H3PO4-mediated Si–O bond scission in the SiO2 model cluster SiF3-OSiH3 in water, associative alternative to the lowest reaction path identified, at 1 M etchant with 4 more explicit waters | ωB97M-V/SMD//B3LYP-D4 (remark: this method missed its lab check) | Gibbs energy barrier at 25 °C (largest rise from the reactants or any minimum reached first) 45.2 kJ/mol
Ru(0001)-p(2×2)-O (θ = 1/4, hcp sites), Cl atom (bonded to W; one of 2 alike) of intact adsorbed WOCl4, θ = 0.99 nm⁻² | RPBE ΔSCF on r2SCAN+rVV10 geometries (remark: its lab check passed, but had no case like this; at best metastable, as a reacted form is lower) | core-level Cl 2p3/2 binding energy (from the Fermi level, calibrated to one measured line) 198.04 eV
amorphous Ga-Zn oxide (Ga:Zn = 1:5), O atom (bonded to 1 Ga and 3 Zn; 2.89 Å from the defect) at interstitial H (charge -1; as H on metal; nearest metals Zn at 1.7 Å, Zn at 2.0 Å, Zn at 2.4 Å, Zn at 2.5 Å and Zn at 2.9 Å) | r2SCAN (remark: such values missed their lab check; a learned potential made the glass; usually not the lowest form at this charge) | quadrupole coupling C_Q of ¹⁷O 3.22 MHz | field-gradient asymmetry η 0.62
In-Zn-O in the amorphous phase (In:Zn at. ratio 1:5), Zn atom (neighbours O at 1.95, 1.95, 1.98 and 2.17 Å; nearest metal Zn at 2.86 Å; 2.96 Å from the defect) at interstitial H (charge +1; as a hydroxyl; nearest metals Zn at 2.4 Å, Zn at 2.5 Å, Zn at 2.5 Å, Zn at 2.6 Å and In at 2.7 Å) | LAK ΔSCF on r2SCAN geometries (remark: not checked against measurements; a learned potential made the glass; without the cell's charged background, about 0.2 eV higher per unit of positive charge) | core-level Zn 2p binding-energy shift (relative to its element's mean in the defect-free film) -0.08 eV